Calculated properties

BaCd2 (Imma) by r2SCAN -> calculated band gap 0.00 eV
(11-20)-oriented MgSc2Pd4Sn surface (R-3m), 11.4 Å film by PET-MAD-S 1.6 (machine-learned potential) -> surface energy 1.23 J/m2
(100)-oriented CuIn2PSe2 surface (I-4m2), 4.1 Å film by HSE06 -> electron affinity 3.96 eV
(101)-oriented Nb5AlSn2 surface (I4/mcm), 11.6 Å film by PBEsol -> work function 4.18 eV